Computed values

Q: What does r²SCAN+rVV10 give for a self-trapped electron polaron in cubic ordered CdTe0.875Se0.125 (F-43m) (remark: no self-trapped carrier was found)?
A: The stabilisation energy of the self-trapped state is 0.00 eV.

Q: What does r²SCAN+rVV10 give for a monoclinic C4H6O7Sr(1 0 0) slab (P21) (O-terminated, with a half layer of H and H beneath)?
A: The filled surface-state level above Ev is 0.29 eV and the tensile surface stress τ averaged over in-plane directions is 0.1 N/m.

Task: estimate the r²SCAN with HSE06 band edges result for the point defect V_Ti in cubic SrTiO3 (at the allowed chemical potentials that minimize its formation energy) (remark: The perfect crystal gains by a distortion that a defect or a carrier set off in another calculation, so it is probably unstable at 0 K, and these numbers are for the undistorted form).
Answer: charge-state +2 formation energy (EF at the VB maximum) 3.49 eV, charge-state +1 formation energy (EF at the VB maximum) 4.26 eV, charge-state 0 formation energy (EF at the VB maximum) 5.32 eV, charge-state -1 formation energy (EF at the VB maximum) 6.61 eV, charge-state -2 formation energy (EF at the VB maximum) 8.27 eV and charge-state -4 formation energy (EF at the VB maximum) 9.61 eV

Q: What does r2SCAN meta-GGA give for a random substitutional alloy of Ir0.125Ti0.875O2 (Pbca)?
A: The volume per atom is 11 Å³ per atom.

Task: estimate the r²SCAN with HSE06 band edges result for the point defect Nb_Zr in tetragonal ordered Hf0.25Zr0.75O2 (I-42m) (Wyckoff 4d, x = 0, y = 0.5, z = 0.25).
Answer: acceptor ionization energy (0/1-) 4.49 eV and (0/1-) level's depth below the conduction band minimum 1.34 eV

Q: What does r2SCAN meta-GGA give for the (100) surface of SmCu2Sn2 (P4/nmm) (ending in SmCu2Sn2 over SmCu2Sn2)?
A: The tensile surface stress τ averaged over in-plane directions is 2.1 N/m.

Task: estimate the r²SCAN+rVV10 with HSE06 band edges result for the point defect Al_i in chalcopyrite In0.5Al0.5As.
Answer: unpaired electron number in the q = +3 state 0.00, unpaired electron number in the q = +2 state 1, unpaired electron number in the q = +1 state 0.00 and unpaired electron number in the q = 0 state 1

Task: estimate the r²SCAN with HSE06 band edges result for the point defect Ba_Mg in norsethite BaMg(CO3)2 (R-3c) (remark: further charges may be stable).
Answer: ZPL position for electron capture by a center of charge +1 5.11 eV, lattice reorganization energy λ (e⁻ capture, initial q = +1) 1.24 eV, mean phonon energy ħω for electron capture at q = +1 74 meV, classical electron capture barrier for charge state +1 3.00 eV, photoluminescence peak energy for radiative recombination of a conduction-band electron with the defect in charge state +1 3.86 eV and FWHM at 300 K of the luminescence from electron capture by a centre of charge +1 0.76 eV

Task: estimate the r2SCAN meta-GGA result for the (001) surface of La2Mo3O12 (P-421m) (ending in O over Mo).
Answer: surface energy per unit area 0.5 J/m²

Q: What does HSE06 hybrid DFT give for the point defect Cl_Se in tetragonal BaSe3 (P-421m) (at (0.19, 0.69, 0.48) on a 4e lattice site)?
A: The (1+/0) level relative to the valence band maximum is 0.75 eV, the donor ionization energy (1+/0) is 1.17 eV, the acceptor ionization energy (0/1-) is 1.07 eV and the (0/1-) level's depth below the conduction band minimum is 0.85 eV.

Q: What does r²SCAN+rVV10 give for the (001) surface of CuCrP2S6 (P21/c) (ending in 6 S over Cu)?
A: The outward relaxation of surface S atoms relative to the slab center is 0.01 Å.

Q: What does r²SCAN+rVV10 give for FeAs2O (Pmc21)?
A: The calculated 1L band gap is 0.87 eV.

Q: What does r2SCAN meta-GGA give for cubic Zr3Al2O (P4132)?
A: The minimum zirconium–oxygen bond distance d_min is 2.30 Å and the Al–Al nearest-neighbor distance is 2.72 Å.

Q: What does r²SCAN+U give for a tetragonal Fe2GeO4(0 0 1) slab (I41/a) (terminated by a half layer of Fe2O4, with Ge, Fe2O4 and Ge beneath)?
A: The tensile surface stress τ averaged over in-plane directions is 0.4 N/m.

Task: estimate the r²SCAN+rVV10 result for an orthorhombic BiInTe(1 0 1) slab (Pnma) (Te-terminated, with InTe beneath, from the bulk band edges).
Answer: ionization potential (IP) 5.2 eV

Task: estimate the r²SCAN+rVV10 with HSE06 band edges result for the point defect V_Cu in monoclinic ordered CuGaTe1.5S0.5 (C2) (at the allowed chemical potentials that minimize its formation energy).
Answer: formation energy (EF = Eg/2) -0.28 eV